Task: estimate the ωB97X-D3(BJ) result for the reactant complex of the gas-phase abstraction Ir(MeCp)(cod) + OH → Ir(cyclo[CH2CH2CHCHCH2CHCHCH])(MeCp) + H2O (doublet; cod: 1,5-cyclooctadiene).
Answer: ΔS(298 K, 1 bar) relative to separated reactants -138.5 J/(mol K), length of the additional Ir-O bond between the two reactants 2.11 Å, Mayer bond order of the extra iridium–oxygen bond connecting the two reactant fragments 0.72, net Hirshfeld charge on the first reactant moiety 0.29 e and α minus β electron population on the first reactant's atoms 0.85

Q: What does transition-state theory on optB88-vdW//r²SCAN+rVV10 give for the reaction Ru(tmm)(CO)3 → C7H5O3Ru* + H* (by C-H scission; Ru(tmm)(CO)3 = tricarbonyl(trimethylenemethane)ruthenium) at a full inhibitor layer of 1,2,4-triazole (bound by triazole → C2H3N3*; 3.8 per nm²), less one molecule per cell, on Ru (0001), bare (1.57 nm² slab cell, gas phase at 10 Pa) (remark: not checked against measurements; from a constrained structure, not a true saddle; the inhibitors move aside, over an unknown barrier; the top may be a constrained point on the way into the layer; with estimated vibrations)?
A: The log k (base 10, k in s⁻¹) for the surface reaction from the adsorbed state at 250 °C is 11.0, the common logarithm of the rate coefficient for the reverse process (per second) at 250 °C is 5.5 and the log10 γ (γ = reaction probability per collision) at 250 °C is 0.0.

Task: estimate the HSE06 ΔSCF on r²SCAN geometries result for the B-Ge pair (B_Si–Ge_Si) in diamond cubic elemental silicon (space group Fd3̄m) (charge -1, atom: Si with 1 B at 2.07 Å and 3 Si at 2.38 to 2.39 Å, 2.1 Å from the defect) (remark: such values missed their lab check; one k-point can split like atoms by about 0.3 eV; the frozen core may make Si's shifts 10 to 20% too large).
Answer: Si 2p core-level binding energy shift from the defect-free crystal -0.33 eV

Q: What does r²SCAN+rVV10 give for a full inhibitor layer of butylphosphonic acid (bound by BuPO3H2 + OH* → PC4H10O3* + H2O) on amorphous MoO₃ with 4.1 OH/nm² (model of the native oxide on Mo) (supercell area 1.46 nm², surface density 3.4 molecules per nm²) (remark: one patch of a glass that a learned potential made; sensitive to the site; some protons have moved)?
A: The largest opening diameter after removal of the most weakly bound molecule is 2.6 Å, the fraction of surface area covered by the molecules' vdW spheres is 0.94, the diameter of the largest opening between the molecules is 1.7 Å and the mean h_top of the molecules, measured from the surface is 4.7 Å.

Q: What does transition-state theory on r²SCAN+rVV10 give for the reaction O-H* + Hf(MeCp)2Me(OMe) → O-Hf(MeCp)2Me* + MeOH (Hf(MeCp)2Me(OMe) = methoxo(methyl)bis(methylcyclopentadienyl)hafnium) at a full inhibitor layer of acetylacetone (enol) (bound by Hacac + OH* → C5H7O2* + H2O; 3.3 per nm²) on amorphous HfO₂ surface with an OH density of 6.7 nm⁻² (1.19 nm² slab cell, gas phase at 10 Pa) (remark: not checked against measurements; a higher saddle may lie on the way; a lower path may exist; a spectator ligand has slipped on or left its metal; a surface atom is drawn up, over an unknown barrier; an unconfirmed saddle; one patch of a glass that a learned potential made; with estimated vibrations)?
A: The log10(A / s⁻¹) for the reaction from the adsorbed state at 250 °C is 10.8 and the log k (base 10, k in s⁻¹) for the surface reaction from the adsorbed state at 250 °C is -21.0.

Task: estimate the dielectric-dependent r²SCAN hybrid on r²SCAN geometries result for interstitial H at the C core of the basal 90° Shockley partial in SiC (space group P63mc) (4H polytype, Burgers vector 1/3⟨1-100⟩, line along ⟨11-20⟩, glide plane (0001), core structure: glide set, with the double-period reconstruction, one defect per 12.3 Å of line) (remark: the same calculation in r2SCAN missed its lab check in Si).
Answer: binding energy to the dislocation (positive = attractive) for a mid-gap Fermi level, charge state 0 at the core and +1 in the bulk 2.13 eV

Task: estimate the LC-ωPBE-D3(BJ)/SMD//B3LYP-D4 result for the aqueous cleavage of the Si-O bond of Si(NH2)(OH)2-OSiH3 (a cluster model of silicon oxynitride) by water (3 further explicit waters, in pure water, associative path) (remark: this method missed its lab check).
Answer: Gibbs free energy of association of the separated reactants into the reactant complex at 25 °C 11.7 kJ/mol, Gibbs free energy of the first transition state (Si-O bond formation and 2 H transfers) relative to the separated reactants at 25 °C 49.9 kJ/mol, ΔG of the adduct intermediate with respect to the separate reactants at 25 °C -11.0 kJ/mol, ΔG(isolated reactants → transition state 2) for cleavage of the Si–O bond at 25 °C 59.3 kJ/mol and ΔG of the product complex vs. separated reactants (25 °C) 9.1 kJ/mol

Task: estimate the r²SCAN on r²SCAN+rVV10 geometries result for one H2 molecule in Al₂SiO₅ with an amorphous structure (remark: not checked against measurements; a learned potential made the glass; in some cells counted from a lower form of the glass).
Answer: energy of solution at the energetically preferred site (w.r.t. the free gas, negative means bound, median of 5 model cells) 0.04 eV

Q: What does LDA give for polar orthorhombic (Pca21) Hf0.5Zr0.5O2 with Gd on 3.12% of the cation sites and F on 1.56% of the anion sites (stress-free, one quasi-random Zr16Hf15GdO63F cell, single domain, axis 1 the long one and 3 along the polarization as counted from fluorite) (remark: not checked against measurements)?
A: The piezoelectric charge coefficient (d33) is -3.1 pm/V, the piezoelectric charge coefficient (d31) is -1.0 pm/V, the piezoelectric charge coefficient (d32) is -2.3 pm/V, the piezoelectric charge coefficient (d15) is -1.8 pm/V, the piezoelectric charge coefficient (d24) is 8.3 pm/V and the effective d33,f of a film clamped by its substrate, along c is -4.24 pm/V.

Task: estimate the PBEsol (partly with r²SCAN force constants) + T-matrix and Boltzmann transport result for a Sr atom occupying a Ga lattice site (Sr_Ga) in wurtzite gallium(III) nitride (defects of charge -1 at 1×10²⁰ cm⁻³, no scattering by free electrons or holes, mean over crystal directions) (remark: the same calculation in r2SCAN missed its lab check on dopants that give free carriers; from a small supercell, whose images affect the defect strongly).
Answer: κ_lat at room temperature with the defects modeled as pure mass disorder 204 W/(m·K)

Q: What does HSE06 on r²SCAN geometries give for an O atom (bonded to 2 In and 1 Zn at 1.93 to 2.13 Å) in amorphous In-Ga-Zn-O (In:Ga:Zn = 5:1:6) (defect-free quenched configuration #4) (remark: such values missed their lab check; a learned potential made the glass)?
A: The ¹⁷O quadrupole coupling constant (C_Q) is 4.57 MHz.

Q: What does optB88-vdW//rev-vdW-DF2 give for an adlayer of CH3 on Al-terminated γ-TiAl(110) (1.37 nm² cell) (remark: not checked against measurements; the surface itself rearranges)?
A: The E_ads per adsorbate at 2.9 nm⁻² (average, negative = bound) is -1.98 eV, the E_ads per adsorbate at 5.8 nm⁻² (average, negative = bound) is -2.01 eV, the E_ads per adsorbate at 7.3 nm⁻² (average, negative = bound) is -1.98 eV and the E_ads per adsorbate at 10.2 nm⁻² (average, negative = bound) is -1.90 eV.

Task: estimate the a mean-field microkinetic model on r²SCAN+rVV10//rev-vdW-DF2 (worse than guessing on published processes) result for thermal ALD of TiSi₂ on silicon-terminated TiSi₂(111) (C54 structure) with TiCl₄ as the precursor followed by SiH₂Cl₂ as the co-reactant (doses: 10 Pa for 2 s then 100 Pa for 10 s, with 5 s purges) (remark: this model missed its lab check; saturation is unsure, as dense layers rebuild the surface; etching; that may be false, as this functional puts deposition too far uphill).
Answer: net number of Si atoms deposited per unit area per cycle at 400 °C -0.72 atoms/nm² and net number of Ti atoms deposited per unit area per cycle at 400 °C -0.36 atoms/nm²

Q: What does HSE06 on r²SCAN geometries give for a Ga atom (bonded to 5 O; to 4 O without the defect; 3.12 Å from the defect) at an O vacancy holding one H (charge +1; as H on metal; the missing O was bonded to 1 In and 2 Zn; nearest metals Zn at 2.0 Å, Zn at 2.2 Å, In at 2.5 Å, Zn at 3.0 Å and In at 3.1 Å) in amorphous In-Ga-Zn-O (In:Ga:Zn = 2:1:3) (remark: such values missed their lab check; a learned potential made the glass)?
A: The ⁷¹Ga quadrupole coupling C_Q (eQV_zz/h) is 14.3 MHz.

Q: What does transition-state theory on r²SCAN+rVV10 give for the reaction N-H* + IMe → N* and (IMe·H)* (IMe = 1,3-dimethylimidazol-2-ylidene) on amorphous Si₃N₄ with surface densities of 4.3 NH₂ and 4.3 NH per nm² (1.16 nm² slab cell, gas phase at 10 Pa) (remark: this method missed its lab check on sticking probabilities; its edge-sharing tetrahedra may be unusually reactive; one patch of a glass that a learned potential made; the slab has a lower form)?
A: The Arrhenius activation energy of the reaction from the adsorbed state at 250 °C is 0.37 eV, the log10(A / s⁻¹) for the reaction from the adsorbed state at 250 °C is 11.3, the log k (base 10, k in s⁻¹) for the surface reaction from the adsorbed state at 250 °C is 7.7, the common logarithm of the rate coefficient for the reverse process (per second) at 250 °C is 12.8 and the lg(rf / s⁻¹) per site, reverse reaction excluded, T = 250 °C is 3.7.

Task: estimate the RPBE on rescaled r²SCAN geometries result for a suspended (111)-oriented film, 0.41 nm in thickness, of copper (Cu) (space group Fm3̄m) (number of atomic layers: 2, T: 300 K, transport axis: [101̄]) (remark: not checked against measurements).
Answer: ballistic conductance normalised to width 6.74 G₀/nm, conductance per unit cross-section in the ballistic limit 1.23 ×10¹⁵ S/m², area-normalized ballistic conductance relative to bulk 1.10 and CRTA conductivity divided by the bulk value at identical τ 1.08

Task: estimate the r2SCAN result for wurtzite GaN with Sr on 4.17% of the cation sites and Ti on 4.17% of the cation sites (stress-free, one quasi-random Ga44Sr2Ti2N48 cell, single domain) (remark: the same calculation in r2SCAN+rVV10 missed its lab check).
Answer: piezoelectric charge coefficient (d33) 3.1 pm/V, piezoelectric charge coefficient (d31) -1.5 pm/V, piezoelectric charge coefficient (d15) -3.2 pm/V and effective d33,f of a film clamped by its substrate, along c 2.24 pm/V

Q: What does a collision-limit estimate on ωB97M-V//PBE0-D3(BJ) give for the gas-phase reaction NbO(OEt)3 → NbO(OEt)2 + OEt (remark: not checked against measurements)?
A: The upper-limit estimate of log10(k∞ / s⁻¹) at T = 200 °C is -28.7, the upper-limit estimate of log10(k∞ / s⁻¹) at T = 300 °C is -20.2 and the upper-limit estimate of log10(k∞ / s⁻¹) at T = 400 °C is -14.3.

Task: estimate the ωB97M-V//ωB97X-D3(BJ) result for the Bi(SiH₃) + SiH₃ dissociation channel of the isolated Bi(SiH₃)₂ molecule (remark: not checked against measurements).
Answer: BDE at 0 K 2.04 eV

Q: What does r²SCAN+rVV10 give for the removal of one surface atom as PtCl2(g) on platinum (110) surface, bare before adsorption, with 18.4 × 10¹⁴ Cl atoms/cm² adsorbed (simulation cell with a 0.87 nm² cross-section parallel to the surface) (remark: not checked against measurements; a rebuilt layer, which a real surface needn't reach; an upper bound)?
A: The ΔE_rem (minimum over sites found, any ligands supplied by the surface) is 3.61 eV.

Q: What does ωB97M-V//PBE0-D3(BJ) give for the gas-phase reaction cyclo[CH(CH3)CH2CH2CH2CH2CH2] → cyclo[C(CH3)CH2CH2CH2CH2CH2] + H (remark: not checked against measurements)?
A: The ΔH_298K of reaction is 403.9 kJ/mol.

Task: estimate the binary-encounter-Bethe (BEB) theory on Hartree-Fock orbitals with an ωB97M-V threshold result for gaseous MoCpF (name: (cyclopentadienyl)fluoromolybdenum) (remark: not checked against measurements; Hartree-Fock's electronic state may differ from DFT's).
Answer: total electron-impact ionization cross section Q_ion(8 eV) 0.149 Å², total electron-impact ionization cross section Q_ion(10 eV) 0.586 Å², total electron-impact ionization cross section Q_ion(12 eV) 1.65 Å², total electron-impact ionization cross section Q_ion(15 eV) 3.16 Å², total electron-impact ionization cross section Q_ion(20 eV) 6.29 Å² and total electron-impact ionization cross section Q_ion(30 eV) 11.1 Å²

Task: estimate the transition-state theory on RPBE with r²SCAN+rVV10's prefactor result for one Mo adatom on Mo(110) with substitutional Al at x = 0.25 in the first atomic layer (remark: not checked against measurements; the added element's arrangement is assumed).
Answer: single-path hopping rate in the most favourable direction at 25 °C 2.1e-09 s⁻¹, single-path hopping rate in the most favourable direction at 100 °C 3.8e-05 s⁻¹, single-path hopping rate in the most favourable direction at 250 °C 2.7 s⁻¹ and single-path hopping rate in the most favourable direction at 400 °C 1300 s⁻¹

Q: What does r2SCAN give for an O atom (bonded to 1 In, 1 Ga and 1 Zn; 2.86 Å from the defect) at interstitial H (charge +1; as a hydroxyl; nearest metals Ga at 2.4 Å, In at 2.7 Å, Zn at 2.9 Å, In at 2.9 Å and Zn at 3.2 Å) in low-density amorphous structure of InGaZnO₄ at 4.75 grams per cubic centimetre (remark: not checked against measurements; a learned potential made the glass; without the cell's charged background, about 0.2 eV higher per unit of positive charge; with the core hole its sign may differ)?
A: The initial-state oxygen 1s core-electron binding energy minus its mean value in the film without defects is -0.16 eV and the initial-state O 1s core-level binding energy shift relative to the same atom in the defect-free structure is 0.07 eV.